Simulation summary

Compound  Case  Method  Remark  Result
amorphous In-Zn-O with In:Zn = 2:1  In atom (bonded to 5 O; 3.70 Å from the defect) at an O vacancy (charge +2; the missing O was bonded to 3 In and 1 Zn; nearest metals In at 2.3 Å, In at 2.3 Å, In at 2.6 Å, Zn at 2.7 Å and In at 3.3 Å)  r2SCAN  not checked against measurements; a learned potential made the glass; includes a lasting rearrangement of the glass; without the cell's charged background, about 0.2 eV higher per unit of positive charge; with the core hole its sign may differ  initial-state chemical shift of the In 1s binding energy from its mean in the defect-free film -0.12 eV; In 1s BE shift (initial state only, same atom, defective minus pristine) 0.03 eV
substrate-free ZrO2 film 5 cation layers thick, cut parallel to the (111) plane of the cubic Fm-3m crystal  with 2 H2O taken up on each face per 45 Å² cell  r2SCAN on r2SCAN+rVV10 geometries  the same calculation in r2SCAN+rVV10 missed its lab check; the film left that phase as it relaxed, and what it became depends on the search; the bare film was held to its symmetry  adsorption energy per H2O relative to the bare film (negative if favorable) -1.567 eV
F_i in a-In-Ga-Zn-O (In:Ga:Zn = 5:1:6)  at a site where it rests at charge -1 as a fluoride ion, with F bonded to Zn at 2.02 Å, In at 2.05 Å, Fermi level at the conduction band minimum, against ½F2  r2SCAN  a learned potential made the glass; not checked against measurements; one site in one model  formation energy of the defect in the -1 charge state -2.96 eV
third transition state in the aqueous cleavage of the Si-Ge bond of Si(OH)-Ge at a corner of a ten-atom cage cut from silicon and capped with H, as on a (111) face, with Si elsewhere (a cluster model of SiGe) by HF2⁻  3 further explicit waters, etchant at 1 mol/L, associative path; at this point: H transfer  ωB97M-V/SMD//B3LYP-D4  -  intrinsic atomic orbital (IAO) charge on the Si center 1.13 e; q_IAO(leaving Ge) -0.14 e
layered hexagonal (held flat) Al0.75Sc0.25N with Zr on 6.25% of the cation sites and compensating vacancies on 2.08% of the cation sites  clamped to the wurtzite phase's (0001) plane at 0% biaxial strain, one quasi-random Al32Sc12Zr3N48 cell  r2SCAN  not checked against measurements  relative energy with respect to the wurtzite film 209.2 meV per formula unit
CH2CHCHC adsorbed on Rh(100)  -  RPBE//rev-vdW-DF2  the same calculation in rev-vdW-DF2 missed its lab check  ΔE_form (ref. CH4(g) and H2(g)) 4.64 eV
gaseous GaCl2Br  name: bromodichlorogallium  G0W0@ωB97X-D3(BJ)//ωB97X-D3(BJ)  not checked against measurements  vertical ionization energy from occupied level 8 (counted from the HOMO, degenerate levels as one) 24.6 eV; vertical ionization energy from occupied level 9 (counted from the HOMO, degenerate levels as one) 25.1 eV; vertical ionization energy from occupied level 10 (counted from the HOMO, degenerate levels as one) 25.7 eV; vertical ionization energy from occupied level 11 (counted from the HOMO, degenerate levels as one) 28.4 eV; vertical ionization energy from occupied level 12 (counted from the HOMO, degenerate levels as one) 28.5 eV
bare ruthenium (0001) substrate  band of the skeletal bend at N bonded to two C and two Ru (mixed with the rock of CH3 bonded to N; the higher in wavenumber of 2 such; one mode per cell) at the reacting site after the step Ta(NMe2)5 → Ta(NMe2)4* + NMe2*, 1.0 nm² cell  rev-vdW-DF2  such values missed their lab check in r2SCAN+rVV10; the product may have lower forms  wave number (harmonic) 538 1/cm